First-principles data

transition-state theory on rev-vdW-DF2//r²SCAN+rVV10 (no better than guessing on published processes) gives the initial uptake of MoCl5 after the inhibitor (dimethylamino)trimethylsilane (100 Pa; a layer with a one-molecule gap in each cell wherever it stays, which leaves dried SiO2 with none) on bare Mo(110) versus dried amorphous SiO2, with strained, exposed Si and 1.4 free OH per nm² (under 10 Pa of precursor) (remark: this method missed its lab check on sticking probabilities; first steps on ideal surfaces, not a film's selectivity; one patch of a glass that a learned potential made; the slab has a lower form; this approach missed its lab check on selectivity; uptake on Mo(110) may be too high; uptake on dried SiO2 may be too high) a log10 of the uptake rate on Mo(110) over that on dried SiO2 (250 °C) of 0.0 and a log10 of the uptake rate on Mo(110) over that on dried SiO2 (400 °C) of 0.0.